Relaxed structures from a DFT study of a Si vacancy near the interface of Al2O3 on Si(001)

They can include metastable forms and reference structures, such as a clean host or a free molecule. Learned potentials proposed many of the starting structures, and made any amorphous part.

A periodic cell (Al108H8O186Si207), relaxed in HSE06:
509
Lattice="10.8885 10.8885 0 -10.8885 10.8885 0 0.0498 0.3116 31.9149" pbc="T T T"
O -1.147 1.698 -0.001
O -1.156 12.581 -0.002
O 1.415 4.207 0.116
O 1.42 15.152 0.112
O -6.879 7.117 0.151
O 4.005 7.08 0.154
Si -4.896 10.436 0.528
Si 5.994 10.423 0.524
Si -2.524 2.585 0.573
Si 0.214 5.272 0.571
Si -5.806 5.948 0.564
Si 5.084 5.913 0.558
Si -2.527 13.479 0.57
Si 0.211 16.207 0.567
Si -0.198 0.466 0.704
Si -3.168 8.782 0.697
Si 7.734 8.776 0.695
Si -0.195 11.359 0.702
Si 2.535 3.164 0.759
Si 3.002 8.217 0.776
Si -7.873 8.27 0.76
Si 2.548 14.131 0.769
Si -1.347 4.164 1.926
Si 1.367 6.903 1.888
Si -4.113 6.996 1.886
Si 6.782 6.978 1.859
Si -1.394 9.716 1.914
Si 9.491 9.728 1.93
Si -4.028 12.234 1.87
Si 6.855 12.237 1.859
Si -1.346 15.07 1.9
Si 1.362 17.876 1.861
Si 1.408 1.543 2.029
Si 4.093 4.326 2.019
Si -6.594 9.691 2.037
Si 4.285 9.667 2.013
Si 1.429 12.461 1.988
Si 4.084 15.304 2.06
Si -2.706 5.605 3.196
Si 0.028 8.313 3.204
Si -5.392 13.72 3.205
Si 5.499 13.754 3.172
Si -2.705 16.492 3.186
Si 0.035 19.237 3.238
Si -8.055 11.047 3.299
Si 2.834 11.05 3.252
Si 0.018 13.783 3.339
Si -0.022 2.845 3.383
Si 2.685 5.575 3.404
Si -5.357 8.304 3.426
Si 5.502 8.252 3.387
Si 8.18 11.036 3.385
Si -2.675 11.051 3.38
Si 2.707 16.653 3.413
Si -4.066 4.249 4.57
Si -1.327 6.95 4.585
Si -9.471 9.706 4.644
Si 1.421 9.672 4.566
Si 4.139 12.446 4.61
Si -4.036 15.107 4.564
Si -1.352 17.864 4.579
Si -1.364 1.513 4.738
Si 4.084 6.932 4.701
Si 6.832 9.641 4.707
Si -3.991 9.658 4.743
Si -6.743 12.413 4.679
Si -1.294 12.414 4.691
Si 1.381 15.183 4.671
Si 1.375 4.129 4.779
Si -6.802 7.112 4.823
Si 0.007 0.107 6.029
Si -2.744 2.912 6.007
Si 5.453 5.515 5.971
Si -5.411 5.614 5.982
Si 0.014 5.59 6.004
Si -2.62 8.292 6.032
Si 2.736 8.326 5.999
Si 8.166 8.258 6.008
Si 0.089 11.027 5.973
Si -5.342 11.09 6.047
Si 5.458 11.056 5.998
Si -2.632 13.831 5.976
Si 2.766 13.795 5.979
Si 0.043 16.572 5.995
Si -8.098 8.578 6.221
Si -8.172 13.563 6.182
Si 6.798 6.892 7.343
Si -4.035 6.96 7.348
Si 9.501 9.642 7.325
Si -1.249 9.672 7.349
Si 1.422 12.407 7.337
Si -3.94 12.453 7.335
Si 4.116 15.156 7.337
Si -1.359 4.241 7.355
Si 1.4 6.945 7.355
Si 4.095 9.685 7.351
Si 6.804 12.423 7.365
Si -6.772 15.045 7.354
Si -1.293 15.186 7.351
Si 1.403 17.945 7.374
Si -6.687 10.047 7.685
Si -9.572 12.091 7.651
Si -0.028 2.828 8.717
Si -2.69 5.607 8.732
Si 2.772 5.553 8.686
Si 0.073 8.317 8.722
Si 5.456 8.295 8.691
Si -5.357 8.376 8.717
Si -2.605 11.044 8.695
Si 2.751 11.039 8.718
Si 8.184 11.043 8.695
Si -5.369 13.722 8.681
Si 0.054 13.779 8.689
Si 5.447 13.8 8.708
Si -2.691 16.484 8.712
Si 2.774 16.537 8.688
Si -0.005 19.266 8.702
Si -6.692 12.056 9.689
Si -9.588 9.989 9.799
Si 1.414 4.156 10.009
Si -6.766 7.03 10.044
Si 6.832 9.666 10.036
Si 4.106 12.416 10.043
Si 1.414 15.155 10.026
Si -1.418 1.544 10.112
Si -4.086 4.275 10.068
Si 4.123 6.915 10.063
Si -1.283 6.952 10.056
Si -3.917 9.642 10.066
Si 1.406 9.674 10.098
Si -1.281 12.408 10.086
Si -4.033 15.096 10.062
Si -1.349 17.894 10.051
Si -8.174 8.515 11.218
Si -8.098 13.507 11.162
Si -5.309 11.046 11.307
Si 0.045 16.541 11.345
Si -0.035 0.169 11.431
Si 0.077 5.565 11.36
Si -5.387 5.674 11.432
Si 2.764 8.279 11.419
Si 8.175 8.319 11.436
Si 5.502 11.073 11.365
Si -2.681 13.758 11.43
Si 2.741 13.764 11.389
Si -5.365 16.461 11.425
Si -2.606 8.293 11.463
Si 0.052 11.034 11.479
Si 8.107 13.79 11.455
Si -6.702 9.72 12.604
Si -6.742 14.93 12.559
Si -1.358 4.293 12.695
Si 4.179 9.679 12.666
Si -9.481 12.387 12.734
Si 4.151 15.109 12.681
Si -1.33 15.204 12.688
Si 1.382 17.954 12.656
Si 1.392 6.905 12.769
Si -3.98 6.976 12.846
Si 9.492 9.689 12.823
Si -4.039 12.377 12.796
Si 1.414 12.422 12.812
Si 6.793 12.392 12.837
Si -4.007 17.831 12.841
Si -1.327 9.68 12.859
Si 2.834 5.429 13.921
Si 2.8 16.494 13.932
Si -0.037 2.93 14.009
Si -8.026 10.998 14.016
Si -0.047 13.847 14.045
Si -5.377 8.441 14.061
Si 5.515 8.405 14.093
Si 2.869 10.997 14.055
Si -5.437 13.737 14.125
Si -0.016 19.19 14.124
Si -2.61 5.577 14.219
Si 0.019 8.263 14.167
Si -2.73 11.036 14.248
Si 5.43 13.787 14.163
Si -2.608 16.461 14.209
Si 8.132 11.05 14.254
Si 4.149 6.902 15.201
Si -6.735 6.987 15.23
Si 1.441 4.174 15.326
Si -9.436 9.675 15.323
Si 1.446 15.124 15.312
Si 1.468 9.664 15.358
Si -1.383 1.653 15.487
Si -6.789 12.362 15.527
Si 4.103 12.382 15.543
Si -1.39 12.549 15.496
Si -4.053 15.075 15.494
Si 6.838 15.092 15.522
Si -1.286 6.942 15.673
Si -4.125 9.694 15.678
Si 6.76 9.687 15.692
Si -1.282 17.842 15.65
Si -10.419 11.485 16.375
Si 0.479 11.502 16.37
Si -8.733 13.167 16.541
Si 2.158 13.204 16.529
Si -5.196 5.915 16.621
Si 5.705 5.893 16.616
Si 2.688 8.091 16.578
Si 2.679 19.033 16.596
Si 0.52 5.788 16.735
Si 0.524 16.708 16.739
Si -2.917 8.113 17.002
Si -2.935 13.612 17.021
Si 7.967 13.618 17.025
Si -2.911 18.999 17
O 1.569 7.001 17.125
Si -5.291 11.324 17.069
Si 5.604 11.335 17.07
O 1.572 17.921 17.128
O -4.034 17.804 17.239
O -4.045 6.928 17.258
O -3.919 12.27 17.487
O 6.982 12.272 17.488
H 4.908 16.258 17.745
H 4.939 5.343 17.751
O 3.617 8.649 17.76
O -7.3 8.717 17.787
H -10.726 11.184 17.802
H 0.169 11.23 17.804
O 2.177 2.354 18.204
O 0.445 5.03 18.186
O 2.163 13.266 18.193
O 0.445 15.944 18.187
O -2.378 8.769 18.369
O 8.519 8.752 18.373
O -2.61 14.236 18.45
O -2.59 3.343 18.456
O -5.687 11.267 18.706
O 5.201 11.277 18.703
Al 1.064 3.622 19.235
Al 1.055 14.52 19.232
O -9.403 10.035 19.284
O 1.499 10.035 19.272
Al -9.272 11.742 19.27
Al 1.61 11.748 19.258
Al -7.159 8.265 19.444
Al 3.734 8.254 19.433
Al -3.86 11.777 19.389
Al 7.034 11.779 19.39
O 2.498 4.662 19.601
O -5.461 7.605 19.615
O 5.433 7.599 19.62
O -2.102 11.495 19.592
O 8.79 11.492 19.593
O 2.49 15.555 19.608
O 0.351 2.047 19.677
Al 1.159 6.042 19.739
O 0.347 12.941 19.676
Al 1.156 16.936 19.745
O -5.484 15.587 19.825
O 5.396 15.593 19.819
O -2.972 5.605 19.855
Al -2.241 9.632 19.916
Al 8.649 9.627 19.915
O -2.97 16.492 19.857
Al -4.634 6.144 20.05
O 2.244 7.473 19.982
O 2.244 18.363 19.989
Al -3.236 3.768 20.131
O -0.198 7.2 20.081
Al -3.247 14.655 20.13
Al -4.63 17.03 20.059
O -0.199 18.093 20.091
Al 0.86 8.781 20.341
O -3.978 10.165 20.296
O 6.912 10.163 20.285
O -4.305 13.182 20.3
O 6.589 13.187 20.297
Al -6.437 11.105 20.393
Al 4.444 11.109 20.385
Al 0.855 19.668 20.351
O -7.982 11.948 20.485
O 2.901 11.957 20.475
Al -1.048 1.59 20.621
Al 3.901 4.422 20.583
O 0.272 4.673 20.559
Al -1.052 12.481 20.62
Al 3.897 15.314 20.583
O 0.26 15.565 20.556
Al -1.766 6.625 20.695
O -6.6 9.411 20.673
O 4.286 9.414 20.654
Al -1.767 17.512 20.697
O -0.718 9.62 20.796
O -0.724 20.507 20.806
Al 6.022 8.732 20.948
Al -4.864 8.725 20.954
O -1.813 3.12 21.15
O -2.809 8.103 21.072
O -1.82 14.009 21.147
O -2.813 18.99 21.074
O -6.749 13.916 21.634
O 4.14 13.918 21.631
O -4.768 6.595 21.796
O 6.123 6.588 21.803
O -5.652 11.617 21.907
O 5.236 11.618 21.897
O -0.27 0.919 22.037
O 3.415 5.489 22.015
O -0.272 11.808 22.035
Al -8.07 12.784 22.049
Al 2.815 12.789 22.042
O 6.939 14.935 22.048
O 3.414 16.379 22.016
Al -0.444 4.431 22.134
O 1.378 9.196 22.104
Al -5.029 13.382 22.056
Al 5.86 13.384 22.051
O -3.952 14.934 22.052
Al -0.446 15.323 22.135
O 1.376 20.082 22.112
O -1.797 5.684 22.222
O -1.8 16.574 22.226
O 1.538 3.108 22.377
O 1.536 14.002 22.372
Al -0.244 10.024 22.509
Al -0.244 20.913 22.515
O -4.668 9.133 22.722
O 6.21 9.136 22.716
Al 4.665 6.458 22.759
Al 4.666 17.347 22.758
Al -2.682 8.436 22.878
Al 8.206 8.436 22.878
Al -4.218 10.926 22.901
Al 6.664 10.927 22.901
O -3.519 12.552 22.901
O 7.367 12.552 22.897
Al -2.556 3.113 22.958
Al 2.18 4.635 22.981
O 0.725 5.595 23.048
Al -2.557 14.003 22.957
Al 2.18 15.526 22.982
O 0.725 16.487 23.047
Al -3.659 5.567 23.094
Al -3.66 16.456 23.097
O -0.891 8.293 23.173
O -2.537 10.207 23.25
O -0.893 19.184 23.18
O -6.899 7.96 23.255
O 3.987 7.959 23.253
O 8.341 10.205 23.256
O -8.713 11.765 23.318
O 2.177 11.771 23.314
O -0.811 3.159 23.426
Al -8.459 8.756 23.407
Al 2.426 8.755 23.403
O -0.811 14.049 23.422
Al 0.436 1.797 23.499
Al 0.436 12.69 23.494
Al 0.018 6.981 23.94
Al 0.02 17.872 23.944
O -3.229 7.143 23.954
O -5.587 13.615 23.971
O 5.3 13.614 23.972
O 5.494 16.448 23.992
O -5.396 16.45 23.997
O -3.232 18.035 23.956
O -0.135 10.81 24.238
O -0.143 21.702 24.24
O -2.918 4.344 24.3
Al -5.904 9.171 24.273
Al 4.98 9.171 24.27
O -2.916 15.234 24.302
O 2.992 4.14 24.447
O 2.993 15.027 24.445
O -5.157 10.82 24.486
O 5.722 10.822 24.483
O 1.469 7.828 24.57
O 1.471 18.717 24.574
O -7.687 9.744 24.718
O 3.194 9.744 24.715
Al -6.13 15.085 24.71
Al 4.759 15.085 24.711
Al -1.748 10.468 24.834
Al 9.134 10.468 24.836
Al -8.737 11.321 25.076
Al 2.144 11.323 25.073
Al -5.798 12.305 25.089
Al 5.083 12.307 25.09
O 1.056 2.046 25.283
O 1.052 12.939 25.279
O -0.615 6.138 25.354
O -0.612 17.028 25.357
Al -2.006 5.057 25.589
Al -3.484 7.674 25.644
Al 7.404 7.677 25.645
O -5.173 8.289 25.645
O 5.715 8.293 25.644
Al -2.004 15.947 25.591
O -2.323 9.032 25.694
O 8.566 9.033 25.701
O -7.431 12.447 25.675
O 3.45 12.449 25.678
Al 2.343 3.13 25.849
Al 2.339 14.022 25.851
Al 2.01 8.436 26.191
O -2.348 11.468 26.189
O 8.538 11.47 26.192
Al 2.011 19.322 26.196
O -3.151 6.096 26.442
O -9.437 10.219 26.444
O 1.452 10.221 26.447
O -3.148 16.987 26.443
O -6.374 15.225 26.486
O 4.514 15.224 26.489
O 1.862 4.875 26.618
O -5.006 12.889 26.573
O 5.876 12.886 26.576
O 1.865 15.768 26.611
O -1.014 4.218 26.813
O 3.479 7.431 26.756
O -1.011 15.109 26.817
O 3.481 18.319 26.761
Al 0.284 5.74 26.921
Al 0.289 16.629 26.924
Al 3.423 5.698 27.065
Al 3.422 16.586 27.07
O 0.806 7.515 27.174
Al -3.526 12.249 27.196
Al 7.357 12.248 27.196
O 0.809 18.404 27.183
Al -2.654 9.756 27.35
Al -5.682 8.112 27.425
Al 5.205 8.112 27.423
Al 8.237 9.754 27.356
O -3.63 8.285 27.665
O 7.256 8.285 27.669
O -8.11 13.752 27.716
Al -6.138 13.75 27.693
O 2.772 13.755 27.726
Al 4.749 13.754 27.699
Al -10.462 10.86 27.757
Al 0.43 10.857 27.763
O -0.943 9.729 27.938
O -0.941 20.615 27.947
Al -1.211 2.981 28.004
Al -1.203 13.872 28.009
Al -3.261 6.587 28.168
O -3.821 10.881 28.236
O 7.067 10.88 28.238
O -2.912 13.531 28.186
O 7.968 13.532 28.184
Al -3.258 17.476 28.169
O -0.26 1.524 28.337
O -5.218 6.541 28.273
O 5.669 6.541 28.27
O -0.249 12.416 28.341
O -6.179 9.421 28.396
O 4.706 9.421 28.393
O -1.447 6.894 28.543
Al -0.245 8.139 28.466
O -1.443 17.786 28.546
Al -0.236 19.028 28.479
O 0.511 5.234 28.687
O 0.517 16.119 28.69
Al 1.915 4.201 28.783
O 3.338 5.269 28.836
O -6.435 12.242 28.802
O 4.452 12.242 28.806
Al 1.92 15.088 28.806
O 3.34 16.158 28.843
O 1.813 10.95 28.962
O -9.079 10.957 28.953
Al -8.164 12.439 28.961
Al 2.723 12.436 28.965
O -5.263 14.668 28.965
O 5.623 14.67 28.975
Al -5.417 10.747 29.147
Al 5.47 10.744 29.145
O -2.915 5.228 29.299
O -2.911 16.115 29.297
Al 5.014 5.398 29.427
Al 5.017 16.292 29.436
Al -3.581 14.526 29.543
Al 7.309 14.527 29.546
Al -1.063 5.417 29.635
Al -1.061 16.309 29.635
O -0.984 3.514 29.689
O -0.976 14.404 29.695
O 1.66 2.726 29.858
O 0.553 8.618 29.861
O 1.67 13.609 29.881
O 0.57 19.508 29.871
Al -0.011 2.095 30.18
Al -0.008 12.982 30.184
Al -9.486 9.965 30.397
Al 1.39 9.952 30.402
O -5.178 10.906 30.869
O 5.707 10.894 30.867
O -10.481 11.354 31.057
O 0.406 11.352 31.055
O -5.393 16.446 31.056
O 5.494 16.469 31.066
O -0.59 5.994 31.197
H -2.702 8.697 31.234
H 8.219 8.716 31.231
O -3.348 14.061 31.171
O 7.546 14.069 31.176
O -0.593 16.914 31.188
O -8.299 9.629 31.551
O 2.537 9.57 31.58
H -7.525 13.713 31.587
H 3.43 13.852 31.6
